First-principles data

When the reaction Ru(C6H6)(chd)* → Ru(cyclo[CCHCHCHCHCH])(chd)* + H* on Ru(0001) precovered with 7.5 H per nm² (1.59 nm² cell, chd: 1,3-cyclohexadiene) is calculated with rev-vdW-DF2 (remark: this method missed its lab check on clean surfaces' barriers), the forward barrier Ea,fwd, referenced to the adsorbed reactant is 0.83 eV and the ΔEa,app (covered − clean), with gas-phase reference states is 0.29 eV.
When the decomposition of surface-bound CCCC to 2 surface-bound C2 fragments on the Mo(110) facet is calculated with RPBE//rev-vdW-DF2, the forward barrier Ea,fwd, referenced to the adsorbed reactant is 0.58 eV.
We ran r2SCAN+rVV10//rev-vdW-DF2 on the reaction RhCp(CO)2* → Rh(CO)2* + (Cp)* on Rh(111) precovered with 12.7 H per nm² (1.57 nm² cell) (remark: the same calculation in rev-vdW-DF2 missed its lab check on clean surfaces' barriers; DFT didn't follow the whole path; the slab's lower magnetic state isn't used) and found that its forward barrier Ea,fwd, referenced to the adsorbed reactant is 0.67 eV and its energy of the activated complex relative to the reactant in the gas phase is -2.37 eV.